Formula; Case; Method; Remark; Result
perovskite BaTiO3:Ca (5 Ca_Ba per 8 f.u.); orthorhombic Pmm2, single special quasirandom structure, stress-free, pseudocubic axes a ≤ b ≤ c; PBEsol; "not checked against measurements; the perovskite cell's tilts and polarity may come from its cation order; includes local shifts around the defects"; "mean polar displacement of Ti along a 0.000 Å; mean polar displacement of Ti along b 0.000 Å; mean polar displacement of Ti along c 0.213 Å"
rutile TiO2 supercell (8 formula units) with 1 Mg and 2 Sb substituting for Ti atoms; Imm2 symmetry, lowest in energy of the configurations tested, relaxed at zero stress, axes as in ideal rutile (a ≤ b); r2SCAN+rVV10; "not checked against measurements; undoped rutile TiO2 comes out much too soft; includes local shifts around the defects"; "mean polar displacement of Ti along a 0.000 Å; mean polar displacement of Ti along b 0.000 Å; mean polar displacement of Ti along c 0.036 Å"
anatase TiO2 with 1 La for Ti and 1 V for Ti in 8 formula units; lowest arrangement found, stress-free, space group Cm, the ideal anatase cell's axes a ≤ b; LDA; "not checked against measurements; functionals give different space groups; includes local shifts around the defects"; "mean polar displacement of Ti along a 0.053 Å; mean polar displacement of Ti along b 0.000 Å; mean polar displacement of Ti along c 0.030 Å"
(Nb, N) co-substituted perovskite CaTiO3 (1 Nb on Ti sites and 1 N on O sites per 8 formula units); most stable configuration found, fully relaxed, P1 symmetry, pseudocubic a ≤ b ≤ c; r2SCAN+rVV10; "not checked against measurements; functionals disagree on how polar it is; includes local shifts around the defects"; "mean polar displacement of Ti along a 0.028 Å; mean polar displacement of Ti along b 0.028 Å; mean polar displacement of Ti along c 0.062 Å"
perovskite SrTiO3 with 1 Ba for Sr in 4 formula units; (110) film at -2% biaxial strain, space group Pmm2, pseudocubic axes a ≤ b; PBEsol; "not checked against measurements; functionals disagree on how polar it is; for one orientation of the dopants; omits the quantum motion that keeps real SrTiO3 non-polar; includes local shifts around the defects"; "mean polar displacement of Ti along a 0.070 Å; mean polar displacement of Ti along b 0.070 Å; mean polar displacement of Ti along c 0.000 Å"
rutile TiO2 with 2 Lu for Ti and 1 O vacancy in 8 formula units; lowest arrangement found, stress-free, space group Imm2, the ideal rutile cell's axes a ≤ b; LDA; "not checked against measurements; undoped rutile TiO2 comes out much too soft; includes local shifts around the defects"; "mean polar displacement of Ti along a 0.065 Å; mean polar displacement of Ti along b 0.065 Å; mean polar displacement of Ti along c 0.000 Å; ionic polarization from formal charges 8.9 μC/cm²"
anatase TiO2:B,F (1 B replacing Ti, 1 F replacing O, 8-formula-unit cell); lowest in energy of the arrangements tried, cell shape and volume relaxed, space group P1, parent anatase cell axes with a ≤ b; r2SCAN+rVV10; "not checked against measurements; includes local shifts around the defects"; "mean polar displacement of Ti along a 0.007 Å; mean polar displacement of Ti along b 0.012 Å; mean polar displacement of Ti along c 0.038 Å"
perovskite BaTiO3:Mg (1 Mg_Ba per 8 f.u.); P4mm phase, no external stress, a ≤ b ≤ c in pseudocubic notation; PBEsol; "not checked against measurements; includes local shifts around the defects"; "mean polar displacement of Ti along a 0.000 Å; mean polar displacement of Ti along b 0.000 Å; mean polar displacement of Ti along c 0.226 Å"
perovskite modification of SrTiO3; (111) film, 0% epitaxial strain, R3c structure, pseudocubic cell with a ≤ b ≤ c; r2SCAN+rVV10; "not checked against measurements; functionals disagree on whether it's polar; its symmetry isn't settled; omits the quantum motion that keeps real SrTiO3 non-polar"; "mean polar displacement of Ti along a 0.031 Å; mean polar displacement of Ti along b 0.034 Å; mean polar displacement of Ti along c 0.034 Å"
rutile-type TiO2; (110) film strained 25% of the way to the lattice of IrO2, space group Cmm2, the ideal rutile cell's axes a ≤ b; PBEsol; "not checked against measurements; functionals disagree on whether it's polar; undoped rutile TiO2 comes out much too soft"; "mean polar displacement of Ti along a 0.000 Å; mean polar displacement of Ti along b 0.000 Å; mean polar displacement of Ti along c 0.088 Å"
perovskite SrTiO3 with 3 Ba for Sr in 4 formula units; lowest arrangement found, (001) film clamped to the lattice of SrRuO3, space group P4mm, pseudocubic axes a ≤ b; PBEsol; "not checked against measurements; for one orientation of the dopants; omits the quantum motion that keeps real SrTiO3 non-polar; includes local shifts around the defects"; "mean polar displacement of Ti along a 0.000 Å; mean polar displacement of Ti along b 0.000 Å; mean polar displacement of Ti along c 0.170 Å"
anatase TiO2 with 1 Zr for Ti in 8 formula units; (101) film at -2% biaxial strain, space group Cm, the ideal anatase cell's axes; LDA; "not checked against measurements; includes local shifts around the defects"; "mean polar displacement of Ti along a 0.023 Å; mean polar displacement of Ti along b 0.000 Å; mean polar displacement of Ti along c 0.001 Å; ionic polarization from formal charges 1.6 μC/cm²"
Ca-doped rutile TiO2 with 2 Ca replacing Ti and 2 O vacancies per 8 formula units; lowest arrangement found, stress-free, space group Amm2, the ideal rutile cell's axes a ≤ b; PBEsol; "not checked against measurements; the rutile cell is probably only metastable; the rutile cell is partly reconstructed; its symmetry isn't settled; undoped rutile TiO2 comes out much too soft; includes local shifts around the defects"; "mean polar displacement of Ti along a 0.002 Å; mean polar displacement of Ti along b 0.002 Å; mean polar displacement of Ti along c 0.000 Å; ionic polarization from formal charges 6.5 μC/cm²"
perovskite SrTiO3 with 1 Mg for Ti and 1 O vacancy in 8 formula units; lowest arrangement found, stress-free, space group P1, pseudocubic axes a ≤ b ≤ c; PBEsol; "not checked against measurements; omits the quantum motion that keeps real SrTiO3 non-polar; includes local shifts around the defects"; "mean polar displacement of Ti along a 0.012 Å; mean polar displacement of Ti along b 0.027 Å; mean polar displacement of Ti along c 0.003 Å"
perovskite modification of SrTiO3; coherent epitaxial (001) film on LaNiO3 substrate, space group I4cm, axes apc ≤ bpc; LDA; "not checked against measurements; omits the quantum motion that keeps real SrTiO3 non-polar"; "mean polar displacement of Ti along a 0.000 Å; mean polar displacement of Ti along b 0.000 Å; mean polar displacement of Ti along c 0.097 Å"
anatase TiO2 with 2 In for Ti and 1 O vacancy in 24 formula units; lowest arrangement found, stress-free, space group Pmm2, the ideal anatase cell's axes a ≤ b; PBEsol; "not checked against measurements; includes local shifts around the defects"; "mean polar displacement of Ti along a 0.000 Å; mean polar displacement of Ti along b 0.000 Å; mean polar displacement of Ti along c 0.009 Å"
perovskite SrTiO3:Ba (4 Ba_Sr per 8 f.u.); one quasi-random cell, (001) film at -2% biaxial strain, space group P42mc, pseudocubic axes a ≤ b; PBEsol; "not checked against measurements; for one orientation of the dopants; omits the quantum motion that keeps real SrTiO3 non-polar; includes local shifts around the defects"; "mean polar displacement of Ti along a 0.000 Å; mean polar displacement of Ti along b 0.000 Å; mean polar displacement of Ti along c 0.184 Å"
anatase TiO2 with 1 Al for Ti and 1 interstitial H in 8 formula units; lowest arrangement found, stress-free, space group P1, the ideal anatase cell's axes a ≤ b; r2SCAN+rVV10; "not checked against measurements; includes local shifts around the defects"; "mean polar displacement of Ti along a 0.020 Å; mean polar displacement of Ti along b 0.017 Å; mean polar displacement of Ti along c 0.035 Å; ionic polarization from formal charges 5.1 μC/cm²"
TiO2 in the rutile structure with In on 2 of the Ti sites and H on 2 of the interstitial sites in 8 formula units; lowest arrangement found, stress-free, space group Ima2, the ideal rutile cell's axes a ≤ b; PBEsol; "not checked against measurements; undoped rutile TiO2 comes out much too soft; includes local shifts around the defects"; "mean polar displacement of Ti along a 0.051 Å; mean polar displacement of Ti along b 0.051 Å; mean polar displacement of Ti along c 0.000 Å; ionic polarization from formal charges 9.7 μC/cm²"
TiO2 (anatase, 8 f.u.) with 4 of the Ti sites occupied by Al and 2 of the O sites vacant; lowest in energy of the arrangements tried, cell shape and volume relaxed, space group P1, parent anatase cell axes with a ≤ b; r2SCAN+rVV10; "not checked against measurements; the anatase cell is probably only metastable; the anatase cell is partly reconstructed; an anion lies between two sites, so this means little; includes local shifts around the defects"; "mean polar displacement of Ti along a 0.008 Å; mean polar displacement of Ti along b 0.246 Å; mean polar displacement of Ti along c 0.151 Å; ionic polarization from formal charges 39.2 μC/cm²"
perovskite modification of CaTiO3; (001) film, -3% epitaxial strain, Pm phase, pseudocubic setting a ≤ b; PBEsol; not checked against measurements; "mean polar displacement of Ti along a 0.000 Å; mean polar displacement of Ti along b 0.000 Å; mean polar displacement of Ti along c 0.142 Å"
anatase TiO2 with 1 Be for Ti and 2 Sb for Ti in 8 formula units; lowest arrangement found, stress-free, space group P1, the ideal anatase cell's axes a ≤ b; r2SCAN+rVV10; "not checked against measurements; includes local shifts around the defects"; "mean polar displacement of Ti along a 0.021 Å; mean polar displacement of Ti along b 0.001 Å; mean polar displacement of Ti along c 0.047 Å; ionic polarization from formal charges 15.4 μC/cm²"
rutile TiO2 with 2 B for Ti and 1 O vacancy in 16 formula units; lowest arrangement found, stress-free, space group P1, the ideal rutile cell's axes a ≤ b; LDA; "not checked against measurements; undoped rutile TiO2 comes out much too soft; includes local shifts around the defects"; "mean polar displacement of Ti along a 0.015 Å; mean polar displacement of Ti along b 0.057 Å; mean polar displacement of Ti along c 0.034 Å"
(Al + F)-doped rutile TiO2 (8-f.u. cell, 1 Ti replaced with Al, 1 O replaced with F); most stable candidate in the search, 0% biaxially strained (110) layer with Cm symmetry, rutile prototype axes with b ≥ a; LDA; "not checked against measurements; undoped rutile TiO2 comes out much too soft; includes local shifts around the defects"; "mean polar displacement of Ti along a 0.007 Å; mean polar displacement of Ti along b 0.007 Å; mean polar displacement of Ti along c 0.052 Å"